Simulation summary

Task: estimate the TASK on r²SCAN geometries result for c-Si (Fd-3m) at a substitutional Sn doping level of 3.9×10²⁰ cm⁻³ (atomic fraction 0.781%) (periodic array of neutral dopants, at the undoped r2SCAN lattice, no spin-orbit coupling) (remark: not checked against measurements).
Answer: number of free carriers per dopant in the host's bands 0.00

Task: estimate the DFT (LDA) result for indium- and tantalum-doped TiO2 anatase (1 In and 1 Ta in place of titanium in 8 formula units) (lowest arrangement found, stress-free, space group P-42m, the ideal anatase cell's axes a ≤ b) (remark: not checked against measurements; its symmetry isn't settled).
Answer: lattice constant a 3.778 Å, lattice constant b 3.778 Å, lattice constant c 9.800 Å and volume per formula unit 34.97 Å³